We ran LAK on r2SCAN geometries on GaSb (F-43m) with Si on 6.25% of the Ga sites (1.1×10²¹ cm⁻³) (periodic array of neutral dopants, at the undoped r2SCAN+rVV10 lattice, no spin-orbit coupling) (remark: not checked against measurements) and found that its doped-to-undoped band velocity ratio at the Fermi surface, corrected for supercell band folding is 0.99, its unfolded spectral weight at the Fermi level is 88 %, its Si-projected weight of the band at EF is 6.2 % and its pre-doping band weight on the replaced atom at EF is 2.9 %.

When In2O3:Ce (Ia-3, [Ce] = 9.5×10²⁰ cm⁻³, 3.12% of In sites) (charge-neutral periodic doping, site bonded to 6 oxygen atoms, cell fixed to the undoped r2SCAN lattice, dopant site symmetry 2, no spin-orbit interaction) is calculated with TASK on r2SCAN geometries (remark: not checked against measurements; another form is close in energy, and other methods may prefer it; dopant states pin the Fermi level, so the carrier count is an estimate), the band velocity relative to the undoped band's (corrected for the array's band folding, conduction band, at the level that 0.5 electrons per dopant would reach) is 0.96, the spectral weight kept by the unfolded band (conduction band, at the level that 0.5 electrons per dopant would reach) is 89 %, the share of the band on Ce (conduction band, at the level that 0.5 electrons per dopant would reach) is 4.4 % and the share of the band on the replaced atom before doping (conduction band, at the level that 0.5 electrons per dopant would reach) is 1.8 %.